DFT results

Within HSEsol, VReS₂Te₂ in No. 187 is found to have a magnetic moment of 0.25 Bohr magnetons per atom.